Crystal  Symmetry  System  Functional  Remark  Result
RuAl₂ intermetallic  No. 139  substitutional Zr impurity at the Ru site, substituted fraction x = 1/9  mBEEF  doubtful: it includes the strain energy of another functional's geometry  substitution energy E_sub 3.77 eV
La2MnRh4Ge3  P-4m2  -  HSE06  not the ground state  density of states within about 0.4 eV of the Fermi energy 0.432 states/eV per atom; spin polarization near the Fermi level -0.48 %; largest atomic spin magnetic moment 4.265 μ_B
Ru2CuAl3  -  (010) film, about 12 Å thick ({110} on the underlying cubic axes), with W for the outermost Ru  HSE06  -  density of states within about 0.2 eV of the Fermi energy 0.288 states/eV per atom
zirconium niobium carbide ZrNb₂C₃  No. 71  (010) surface, d_slab = 6.8 Å  r²SCAN  -  density of states within about 0.2 eV of the Fermi energy 0.241 states/eV per atom
titanium silicide Ti₅Si₃  No. 140  -  rev-vdW-DF2  -  density of states within about 0.4 eV of the Fermi energy 1.065 states/eV per atom
cesium lanthanum telluride CsLaTe₂  No. 160  -  SevenNet-0 (machine-learned potential)  -  formation energy per atom -1.53 eV/atom
indium gallium aluminum arsenide In₂GaAl₃As₆  No. 156  -  r²SCAN  -  calculated largest gap near EF 0.876 eV; calculated HOMO-LUMO energy gap ΔEHL 0.876 eV
VSiSb  No. 129  substitutional Mo impurity at the vanadium site, substituted fraction x = 1/8  MS1  -  density of states within about 0.4 eV of the Fermi energy 0.219 states/eV per atom